According to r2SCAN, CrSb2 (P-1) has a free-carrier plasma frequency of 1.06 eV, a root mean square (RMS) electron velocity on the Fermi surface of 2.72 ×10⁵ m/s, a ρ_0 × λ of 132 ×10⁻¹⁶ Ω m², an ω_p,min of 0.80 eV, a largest intraband plasma frequency of 1.30 eV and a best-axis ρλ of 95.5 ×10⁻¹⁶ Ω m².
At the r2SCAN level, V4MnIr5 (P4/mmm, tetragonal) shows a free-carrier plasma frequency of 4.70 eV, a root mean square (RMS) electron velocity on the Fermi surface of 3.97 ×10⁵ m/s, a ρ_0 × λ of 9.53 ×10⁻¹⁶ Ω m², an ω_p,min of 3.82 eV, a largest intraband plasma frequency of 5.09 eV and a best-axis ρλ of 8.16 ×10⁻¹⁶ Ω m².
According to r2SCAN+rVV10, BaSr2Ga2 (Cmc21, orthorhombic) has a free-carrier plasma frequency of 0.94 eV, a root mean square (RMS) electron velocity on the Fermi surface of 1.58 ×10⁵ m/s, a ρ_0 × λ of 94.3 ×10⁻¹⁶ Ω m², an ω_p,min of 0.51 eV, a largest intraband plasma frequency of 1.10 eV and a best-axis ρλ of 71.0 ×10⁻¹⁶ Ω m².
At the r2SCAN level, Ba4MgGa3 (Pmm2, orthorhombic) shows a free-carrier plasma frequency of 1.90 eV, a root mean square (RMS) electron velocity on the Fermi surface of 2.37 ×10⁵ m/s, a ρ_0 × λ of 34.6 ×10⁻¹⁶ Ω m², an ω_p,min of 1.19 eV, a largest intraband plasma frequency of 2.71 eV and a best-axis ρλ of 18.7 ×10⁻¹⁶ Ω m².
At the r2SCAN level, Dy2Co7B3 (P6/mmm) shows a free-carrier plasma frequency of 2.17 eV, a root mean square (RMS) electron velocity on the Fermi surface of 2.38 ×10⁵ m/s, a ρ_0 × λ of 28.3 ×10⁻¹⁶ Ω m², an ω_p,min of 1.86 eV, a largest intraband plasma frequency of 2.69 eV and a best-axis ρλ of 23.3 ×10⁻¹⁶ Ω m².
According to r2SCAN, ScMnGa4 (Pmma, orthorhombic) has a free-carrier plasma frequency of 2.82 eV, a root mean square (RMS) electron velocity on the Fermi surface of 3.61 ×10⁵ m/s, a ρ_0 × λ of 24.6 ×10⁻¹⁶ Ω m², an ω_p,min of 2.31 eV, a largest intraband plasma frequency of 3.19 eV and a best-axis ρλ of 21.7 ×10⁻¹⁶ Ω m².
According to r2SCAN, Y4PtBi (P21/m, monoclinic) has a free-carrier plasma frequency of 0.89 eV, a root mean square (RMS) electron velocity on the Fermi surface of 1.59 ×10⁵ m/s, a ρ_0 × λ of 112 ×10⁻¹⁶ Ω m², an ω_p,min of 0.65 eV, a largest intraband plasma frequency of 1.14 eV and a best-axis ρλ of 79.0 ×10⁻¹⁶ Ω m².
According to r2SCAN, BaLa2Rh (R3m, rhombohedral) has a free-carrier plasma frequency of 1.72 eV, a root mean square (RMS) electron velocity on the Fermi surface of 2.49 ×10⁵ m/s, a ρ_0 × λ of 44.5 ×10⁻¹⁶ Ω m², an ω_p,min of 1.24 eV, a largest intraband plasma frequency of 1.92 eV and a best-axis ρλ of 37.5 ×10⁻¹⁶ Ω m².
At the r2SCAN+rVV10 level, LaYC (C2/m, monoclinic) shows a free-carrier plasma frequency of 2.34 eV, a root mean square (RMS) electron velocity on the Fermi surface of 2.97 ×10⁵ m/s, a ρ_0 × λ of 27.9 ×10⁻¹⁶ Ω m², an ω_p,min of 1.32 eV, a largest intraband plasma frequency of 2.90 eV and a best-axis ρλ of 18.9 ×10⁻¹⁶ Ω m².
At the r2SCAN level, Sr2CaZn (P4mm, tetragonal) shows a free-carrier plasma frequency of 3.08 eV, a root mean square (RMS) electron velocity on the Fermi surface of 5.13 ×10⁵ m/s, a ρ_0 × λ of 29.3 ×10⁻¹⁶ Ω m², an ω_p,min of 2.84 eV, a largest intraband plasma frequency of 3.19 eV and a best-axis ρλ of 27.7 ×10⁻¹⁶ Ω m².
At the r2SCAN level, Ba3Sr2Pt (Immm) shows a free-carrier plasma frequency of 1.49 eV, a root mean square (RMS) electron velocity on the Fermi surface of 2.52 ×10⁵ m/s, a ρ_0 × λ of 63.1 ×10⁻¹⁶ Ω m², an ω_p,min of 1.31 eV, a largest intraband plasma frequency of 1.59 eV and a best-axis ρλ of 56.3 ×10⁻¹⁶ Ω m².
According to r2SCAN, Sr3Au (P4/mmm, tetragonal) has a free-carrier plasma frequency of 2.96 eV, a root mean square (RMS) electron velocity on the Fermi surface of 5.10 ×10⁵ m/s, a ρ_0 × λ of 29.9 ×10⁻¹⁶ Ω m², an ω_p,min of 2.51 eV, a largest intraband plasma frequency of 3.16 eV and a best-axis ρλ of 26.0 ×10⁻¹⁶ Ω m².
According to r2SCAN, CoPd3Cu2 (P4/mmm, tetragonal) has a free-carrier plasma frequency of 4.43 eV, a root mean square (RMS) electron velocity on the Fermi surface of 4.15 ×10⁵ m/s, a ρ_0 × λ of 12.3 ×10⁻¹⁶ Ω m², an ω_p,min of 2.79 eV, a largest intraband plasma frequency of 5.06 eV and a best-axis ρλ of 9.57 ×10⁻¹⁶ Ω m².
According to r2SCAN, Ca4SnP (P4/mmm, tetragonal) has a free-carrier plasma frequency of 1.25 eV, a root mean square (RMS) electron velocity on the Fermi surface of 3.08 ×10⁵ m/s, a ρ_0 × λ of 102 ×10⁻¹⁶ Ω m², an ω_p,min of 1.24 eV, a largest intraband plasma frequency of 1.27 eV and a best-axis ρλ of 96.7 ×10⁻¹⁶ Ω m².
At the r2SCAN level, BaSr3Ca8 (Cm, monoclinic) shows a free-carrier plasma frequency of 0.85 eV, a root mean square (RMS) electron velocity on the Fermi surface of 1.87 ×10⁵ m/s, a ρ_0 × λ of 140 ×10⁻¹⁶ Ω m², an ω_p,min of 0.76 eV, a largest intraband plasma frequency of 0.97 eV and a best-axis ρλ of 103 ×10⁻¹⁶ Ω m².